Simulation summary

Ta$_2$NbRu (space group P4/mmm), -2.25% biaxial strain in the (100) plane by LDA → volume per atom 15.7 Å^3/atom
Li$_6$S$_2$Se (space group I4/mmm), -1.5% biaxial strain in the (001) plane by GGA-PBEsol → ε(0) 7.4
Ta$_2$NbB$_4$ (space group Immm) by GGA-PBEsol → N(E) within ~0.2 eV of E$_F$ 0.275 states/eV per atom, G$_H$ 225.9 GPa, Hill Young's modulus E$_H$ 543.1 GPa, Poisson's ratio (Hill) 0.202, longitudinal wave speed c$_L$ in a polycrystal 7.237 km s⁻¹, polycrystalline shear wave velocity 4.423 km s⁻¹
Sb$_2$ScAlO$_6$ (space group R3m) by rev-vdW-DF2 → theoretical band-gap energy 3.28 eV